Task: estimate the PBEsol ΔSCF on HSE06 geometries result for an O atom (bonded to 2 Si at 1.62 to 1.72 Å with an angle of 151°; 1.7 Å from the defect's centre; 0.2 Å into the amorphous SiO2 from the Si/SiO2 interface at the channel's upper face) at a Si dangling bond (backed by two Si and one O) (charge -1; at the Si/SiO2 interface at the channel's upper face) in a stack of HfO2 on Si(001) with a nitrided SiO2 interfacial layer (remark: atoms' shifts narrowly missed their lab check; one small model of the interface).
Answer: core-level O 1s binding-energy shift (relative to the same atom without the defect) -0.90 eV, initial-state part of the O 1s shift (relative to the same atom without the defect) -0.70 eV and final-state (screening) part of the O 1s shift (relative to the same atom without the defect) -0.20 eV

Q: What does LAK ΔSCF on r²SCAN geometries give for an O atom (neighbours Zn at 1.97 Å (which has 2 O), Zn at 2.01 Å (4 O), In at 2.20 Å (6 O), In at 2.23 Å (6 O); 2.42 Å from the defect) at an O vacancy holding one H (charge -1; as H on metal; the missing O was bonded to 1 Ga and 2 Zn; nearest metals Ga at 1.7 Å, Zn at 1.9 Å, Zn at 2.1 Å, Ga at 3.2 Å and Ga at 3.6 Å) in InGaZnO4 with an amorphous structure (remark: not checked against measurements; a learned potential made the glass; it may ionize in a larger cell; metals trap two of the electrons, and in HSE06 such forms are almost never as stable as charge +1; without the cell's charged background, about 0.2 eV higher per unit of positive charge)?
A: The core-level O 1s binding-energy shift (relative to its element's mean in the defect-free film) is -0.34 eV.

Q: What does r²SCAN ΔSCF give for an O atom (neighbours Ga at 1.85 Å (which has 4 O), Ga at 1.90 Å (3 O), Ga at 1.90 Å (4 O); 2.47 Å from the defect) at an O vacancy holding one H (charge +1; as H on metal; the missing O was bonded to 3 Ga; nearest metals Ga at 1.8 Å, Ga at 2.0 Å, Ga at 2.3 Å, Ga at 3.3 Å and Zn at 3.4 Å) in amorphous Ga-Zn-O with Ga:Zn = 2:1 (remark: not checked against measurements; a learned potential made the glass; without the cell's charged background, about 0.2 eV higher per unit of positive charge)?
A: The core-level O 1s binding-energy shift (relative to its element's mean in the defect-free film) is 1.15 eV.

Task: estimate the LAK ΔSCF on r²SCAN geometries result for an O atom (neighbours Ga at 1.84 Å (which has 4 O), Ga at 1.88 Å (4 O), Ga at 1.95 Å (5 O); 2.58 Å from the defect) at interstitial H (charge -1; as H on metal; nearest metals Ga at 1.6 Å, Ga at 2.5 Å, Ga at 2.6 Å, Ga at 2.8 Å and Ga at 3.7 Å) in Ga2O3 with an amorphous structure (remark: not checked against measurements; a learned potential made the glass; usually not the lowest form at this charge; includes a lasting rearrangement of the glass; without the cell's charged background, about 0.2 eV higher per unit of positive charge).
Answer: core-level O 1s binding-energy shift (relative to its element's mean in the defect-free film) 0.13 eV

Q: What does PBEsol ΔSCF on HSE06 geometries give for an O atom (bonded to 2 Ge at 1.75 Å with an angle of 132°; 3.6 Å from the defect's centre; 1.0 Å into the Ge from the interface) at a Ge dangling bond (backed by two O and one Ge) (charge -1; 1.5 Å into the amorphous GeO2 from the interface) in a stack of GeO2 on (001) germanium (model 2) (remark: atoms' shifts narrowly missed their lab check; one small model of the interface; includes this model's interface dipole)?
A: The core-level O 1s binding-energy shift (relative to the mean line inside the amorphous GeO2 without the defect) is -1.44 eV, the initial-state part of the O 1s shift (relative to the mean line inside the amorphous GeO2 without the defect) is -0.46 eV and the final-state (screening) part of the O 1s shift (relative to the mean line inside the amorphous GeO2 without the defect) is -0.98 eV.

Task: estimate the PBEsol ΔSCF on r²SCAN geometries result for a complex of a native O interstitial and a native O interstitial in baddeleyite-type hafnium(IV) oxide (charge +2, atom: O with 2 O at 1.47 to 1.51 Å and 2 Hf at 2.29 to 2.54 Å, part of the defect) (remark: such values missed their lab check; less sure, as charge may have moved towards the hole).
Answer: core-level O 1s binding-energy shift (relative to the mean over O's sites in the perfect crystal) 4.88 eV

Task: estimate the LAK ΔSCF on r²SCAN geometries result for an O atom (neighbours Ga at 1.80 Å (which has 4 O), In at 2.14 Å (6 O), In at 2.15 Å (5 O)) in amorphous InGaZnO_x (In/Ga/Zn molar ratio 1/2/1) (quenched sample no. 1, free of defects) (remark: not checked against measurements; a learned potential made the glass).
Answer: core-level O 1s binding-energy shift (relative to its element's mean in the defect-free film) -0.36 eV

Q: What does HSE06 ΔSCF give for an O atom (bonded to 3 Si at 1.77 to 1.81 Å; 1.8 Å from the defect's centre; 3.7 Å into the amorphous SiO2 from the interface) at a Si dangling bond (backed by three O) (charge +1; 4.0 Å into the amorphous SiO2 from the interface) in a stack of SiO2 on Si(110) (remark: atoms' shifts narrowly missed their lab check; one small model of the interface; atoms move off their sites)?
A: The core-level O 1s binding-energy shift (relative to the mean line inside the amorphous SiO2 without the defect) is 2.70 eV.